First-principles data

TASK on r2SCAN geometries gives 4H-SiC (P63mc) with Tl on 2.78% of the C sites (1.3×10²¹ cm⁻³) (periodic array of neutral dopants, site beside 4 Si (hexagonal), at the undoped r2SCAN lattice, site symmetry 3m, no spin-orbit coupling) (remark: not checked against measurements; another form is close in energy, and other methods may prefer it) a calculated center energy of the second-lowest majority-spin in-gap band relative to Ev of 1.61 eV, a calculated onset of the second-lowest majority-spin impurity band in the band gap above the VBM of 1.36 eV, a calculated top of the second-lowest majority-spin impurity band in the gap above the valence band edge of 2.36 eV, a filled fraction of the second-lowest in-gap impurity band (majority spin) of 97 %, a localisation on Tl of the next-to-lowest majority-spin impurity band in the gap of 32 % and a weight of the second-lowest majority-spin in-gap impurity band on the atoms neighboring Tl of 25 %.
LAK on r2SCAN geometries predicts that rutile GeO2 (P42/mnm) with Mo on 4.17% of the Ge sites (1.5×10²¹ cm⁻³) (periodic array of neutral dopants, at the undoped r2SCAN lattice, no spin-orbit coupling) (remark: not checked against measurements) has a calculated center energy of the second-lowest majority-spin in-gap band relative to Ev of 1.93 eV, a calculated onset of the second-lowest majority-spin impurity band in the band gap above the VBM of 1.91 eV, a calculated top of the second-lowest majority-spin impurity band in the gap above the valence band edge of 1.96 eV, a filled fraction of the second-lowest in-gap impurity band (majority spin) of 100 %, a localisation on Mo of the next-to-lowest majority-spin impurity band in the gap of 70 % and a weight of the second-lowest majority-spin in-gap impurity band on the atoms neighboring Mo of 22 %.
r2SCAN on r2SCAN+rVV10 geometries gives Fe-doped 2H-MoSe₂ (P63/mmc) with 4.17% of Mo sites substituted (6.7×10²⁰ cm⁻³) (bulk vdW solid, neutral dopant array, undoped-host lattice parameters from r2SCAN+rVV10, site point group mm2, SOC off) (remark: not checked against measurements; another form is close in energy, and other methods may prefer it) a calculated center energy of the second-lowest majority-spin in-gap band relative to Ev of 0.63 eV, a calculated onset of the second-lowest majority-spin impurity band in the band gap above the VBM of 0.39 eV, a calculated top of the second-lowest majority-spin impurity band in the gap above the valence band edge of 0.85 eV, a filled fraction of the second-lowest in-gap impurity band (majority spin) of 0.0 %, a localisation on Fe of the next-to-lowest majority-spin impurity band in the gap of 29 % and a weight of the second-lowest majority-spin in-gap impurity band on the atoms neighboring Fe of 34 %.
HSE06 on r2SCAN geometries gives Mo_Ti-doped cubic SrTiO₃ (Pm-3m) at 12.5% Ti-site occupancy (2.1×10^21 cm^-3) (periodic neutral impurities, r2SCAN lattice of the undoped host, spin-orbit coupling neglected) (remark: not checked against measurements; its carriers are neither clearly free nor bound) a calculated center energy of the second-lowest majority-spin in-gap band relative to Ev of 2.61 eV, a calculated onset of the second-lowest majority-spin impurity band in the band gap above the VBM of 2.13 eV, a calculated top of the second-lowest majority-spin impurity band in the gap above the valence band edge of 2.83 eV, a filled fraction of the second-lowest in-gap impurity band (majority spin) of 96 %, a localisation on Mo of the next-to-lowest majority-spin impurity band in the gap of 62 % and a weight of the second-lowest majority-spin in-gap impurity band on the atoms neighboring Mo of 16 %.